Al1 As1 Ga6 Sb6 (Imm2), uniaxially strained by -1% along [100] by r²SCAN (remark: without LO-TO splitting) -> highest-frequency Γ mode without LO–TO splitting 329 cm⁻¹
Co1 Mo1 (Pmma) by r²SCAN (remark: without LO-TO splitting) -> highest-frequency Γ mode without LO–TO splitting 259 cm⁻¹
Mg2 Rh3 W1 (P4/mmm) by SOGGA (remark: without LO-TO splitting) -> highest-frequency Γ mode without LO–TO splitting 313 cm⁻¹
A15 Ti3Ir, +3.6% biaxial strain parallel to (001) by HSE06 (remark: without LO-TO splitting) -> highest-frequency Γ mode without LO–TO splitting 367 cm⁻¹
Ge1 Si1 Sn1 (P3m1), (0001)-plane biaxial strain: +2%, cell clamped out of plane by HSE06 (remark: without LO-TO splitting) -> highest-frequency Γ mode without LO–TO splitting 451 cm⁻¹
Al1 Sn1 Zr4 (I422) by PBEsol (remark: without LO-TO splitting) -> highest-frequency Γ mode without LO–TO splitting 340 cm⁻¹
C2 Li1 O2 (C2/m), +2% biaxial strain parallel to (010) by r²SCAN (remark: without LO-TO splitting) -> highest-frequency Γ mode without LO–TO splitting 1838 cm⁻¹
Ag1 Ni1 Y2 (Amm2) by HSE06 (remark: without LO-TO splitting) -> highest-frequency Γ mode without LO–TO splitting 190 cm⁻¹